a-As30Ge20Te50 was studied in r2SCAN with HSE06's shift (remark: a learned potential made the glass; this method failed a lab check: Tauc gap, between like materials), where its calculated optical gap E_opt from Tauc extrapolation equals 0.689 eV.
a-S65Ge22Se13 was studied in r2SCAN with HSE06's shift (remark: a learned potential made the glass; this method failed a lab check: Tauc gap, between like materials), where its calculated optical gap E_opt from Tauc extrapolation equals 2.33 eV.
Within r2SCAN with HSE06's shift, a-Al2O3-ZrO2-MgO (molar ratio 40.8:32.4:26.8) (remark: a learned potential made the glass) is found to have a calculated optical gap E_opt from Tauc extrapolation of 5.50 eV and an index of refraction at 633 nm of 1.822.
Within r2SCAN with HSE06's shift, a-Al2O3-SiO2-TiO2-La2O3 (molar ratio 42.6:36.8:16.2:4.4) (remark: a learned potential made the glass) is found to have a calculated optical gap E_opt from Tauc extrapolation of 4.28 eV and an index of refraction at 633 nm of 1.731.
a-Ge20S80 was studied in r2SCAN with HSE06's shift (remark: a learned potential made the glass; this method failed a lab check: Tauc gap, between like materials), where its calculated optical gap E_opt from Tauc extrapolation equals 2.43 eV.
Within r2SCAN with HSE06's shift, a-La2O3-TeO2 (molar ratio 13.6:86.4) (remark: a learned potential made the glass) is found to have a calculated optical gap E_opt from Tauc extrapolation of 3.62 eV and an index of refraction at 633 nm of 2.090.
a-Si0.67Al0.33O1.22N0.41 was studied in r2SCAN with HSE06's shift (remark: a learned potential made the glass), where its calculated optical gap E_opt from Tauc extrapolation equals 5.82 eV and its index of refraction at 633 nm equals 1.687.
Within r2SCAN with HSE06's shift, a-As45Se35S20 (remark: a learned potential made the glass; this method failed a lab check: Tauc gap, between like materials) is found to have a calculated optical gap E_opt from Tauc extrapolation of 1.64 eV.
Within r2SCAN with HSE06's shift, amorphous Y2O3-doped Al2O3 (16 mol% Y2O3) (remark: a learned potential made the glass) is found to have a calculated optical gap E_opt from Tauc extrapolation of 5.93 eV and an index of refraction at 633 nm of 1.740.
Within r2SCAN with HSE06's shift, a-In2O3-SiO2-WO3 (molar ratio 33.3:40:26.7) (remark: a learned potential made the glass) is found to have a calculated optical gap E_opt from Tauc extrapolation of 4.11 eV and an index of refraction at 633 nm of 1.866.
Within r2SCAN with HSE06's shift, a-HfO2-ZrO2-Y2O3 (molar ratio 52.8:34.8:12.4) (remark: a learned potential made the glass) is found to have a calculated optical gap E_opt from Tauc extrapolation of 5.28 eV and an index of refraction at 633 nm of 2.110.
Within r2SCAN with HSE06's shift, a-Se83As17 (remark: a learned potential made the glass; this method failed a lab check: Tauc gap, between like materials) is found to have a calculated optical gap E_opt from Tauc extrapolation of 1.51 eV.
Within r2SCAN with HSE06's shift, a-HfO2-La2O3-SiO2-Ta2O5 (molar ratio 47.5:16.9:27.5:8.1) (remark: a learned potential made the glass) is found to have a calculated optical gap E_opt from Tauc extrapolation of 5.34 eV and an index of refraction at 633 nm of 1.952.
a-Al2O3-Y2O3-SiO2 (molar ratio 39.7:25.6:34.7) was studied in r2SCAN with HSE06's shift (remark: a learned potential made the glass), where its calculated optical gap E_opt from Tauc extrapolation equals 6.10 eV and its index of refraction at 633 nm equals 1.721.
Within r2SCAN with HSE06's shift, a-Te45Sb36Ge19 (remark: a learned potential made the glass; this method failed a lab check: Tauc gap, between like materials) is found to have a calculated optical gap E_opt from Tauc extrapolation of 0.428 eV.
a-SiO2-MgO-Al2O3-ZnO (molar ratio 58.4:20.5:8.1:13) was studied in r2SCAN with HSE06's shift (remark: a learned potential made the glass), where its calculated optical gap E_opt from Tauc extrapolation equals 5.30 eV and its index of refraction at 633 nm equals 1.591.
Within r2SCAN with HSE06's shift, a-B0.67Al0.33O1.04N0.31 (remark: a learned potential made the glass) is found to have a calculated optical gap E_opt from Tauc extrapolation of 5.71 eV and an index of refraction at 633 nm of 1.653.
Within r2SCAN with HSE06's shift, a-Hf0.92Si0.08O1.56N0.3 (remark: a learned potential made the glass) is found to have a calculated optical gap E_opt from Tauc extrapolation of 4.26 eV and an index of refraction at 633 nm of 2.182.
a-Ta2O5-ZrO2-HfO2 (molar ratio 63.9:19.7:16.4) was studied in r2SCAN with HSE06's shift (remark: a learned potential made the glass), where its calculated optical gap E_opt from Tauc extrapolation equals 4.75 eV and its index of refraction at 633 nm equals 2.120.
amorphous Ge54Ti46 oxide was studied in r2SCAN with HSE06's shift (remark: a learned potential made the glass), where its calculated optical gap E_opt from Tauc extrapolation equals 4.30 eV and its index of refraction at 633 nm equals 1.941.
a-Hf0.53Y0.47O1.24N0.35 was studied in r2SCAN with HSE06's shift (remark: a learned potential made the glass), where its calculated optical gap E_opt from Tauc extrapolation equals 3.68 eV and its index of refraction at 633 nm equals 2.199.
Within r2SCAN with HSE06's shift, a-Si0.72Ca0.28O1.32N0.27 (remark: a learned potential made the glass) is found to have a calculated optical gap E_opt from Tauc extrapolation of 5.73 eV and an index of refraction at 633 nm of 1.652.
Within r2SCAN with HSE06's shift, a-Se82Si13Ge5 (remark: a learned potential made the glass; this method failed a lab check: Tauc gap, between like materials) is found to have a calculated optical gap E_opt from Tauc extrapolation of 1.79 eV.
a-SnO2-GeO2-ZnO (molar ratio 63:27:10) was studied in r2SCAN with HSE06's shift (remark: a learned potential made the glass), where its calculated optical gap E_opt from Tauc extrapolation equals 2.35 eV and its index of refraction at 633 nm equals 2.019.